Calculated properties

Q: What does HSE06-D3(BJ)//r2SCAN+rVV10 give for a neutral Te atom on Si's site in H-passivated Si(001)-(2×1) with −1.5% biaxial in-plane strain (2.29 nm² surface cell) (remark: r2SCAN+rVV10 missed its lab check; includes a rearrangement of the surface; its electronic state is in doubt)?
A: The E_seg(9→3), site below a dimer row, negative = favourable is -0.53 eV.